Within r²SCAN ΔSCF, the beryllium-nitrogen pair (Be(Si)–N(C)) in 4H-SiC [P6_3mc] (4H polytype, charge -1, on the Si site with 4 C at 1.89 to 1.90 Å and the C site with 4 Si at 1.88 to 1.90 Å, atom: Be with 3 C at 1.85 to 1.86 Å and 1 N at 2.09 Å, part of the defect) (remark: such values missed their lab check, which had only other elements; functionals differ on Be's initial-state shifts) is found to have an initial-state part of the Be 1s shift (relative to Be on Si's site at charge -2) of 0.82 eV and a final-state (screening) part of the Be 1s shift (relative to Be on Si's site at charge -2) of 0.27 eV.